compound & system & theory & remark & O K-edge absorption cross section at the 1st of 4 peaks [Mb] & σ$_{abs}$ at O K-edge peak 2 of 4 [Mb] & oxygen K-edge X-ray absorption cross section at peak 3 of 4 [Mb] & O K-edge XAS intensity at the top of peak 4 of 4 (as a cross section) [Mb] \\
\hline
non-crystalline InGaZnO$_4$ formed by cooling at 270 kelvin per picosecond & O atom (neighbours Zn at 1.94 Å (which has 4 O), In at 2.05 Å (5 O), In at 2.06 Å (5 O)), defect-free, quenched sample 2, 1 eV broadening, energy scale calibrated to ZnO's measured peak & r2SCAN with a full core hole & not checked against measurements; a learned potential made the glass & 0.72 & 0.83 & 0.48 & 0.45 \\